Computed values

A Sc-on-Hf substitution (ScHf) in polar orthorhombic HfO2 [Pca2_1] (charge 0, spin 1/2, about C1 symmetry, nucleus: Hf with 7 O at 2.03 to 2.24 Å, 2.24 Å from the atom with the most spin) was studied in r²SCAN on HSE06 geometries (remark: a lower, rearranged state exists; the electron may be partly the host's own), where its net spin on the atom (in its Voronoi cell) equals -0.010 electrons.
Mg on Si's site next to Sc on Si's site in 4H-SiC [P63mc] (4H polytype, charge +1, spin 2, on the hexagonal site of Si and the quasi-cubic site of Si, about Cs symmetry, nucleus: Sc with 5 C at 2.09 to 2.87 Å, part of the defect, 2.16 Å from the atom with the most spin) was studied in r²SCAN on HSE06 geometries (remark: the ground state is unsure), where its net spin on the atom (in its Voronoi cell) equals 0.137 electrons.